- AgBSe$_2$ (space group Cc), under 4 GPa pressure: HSE theoretical smallest direct gap 1.998 eV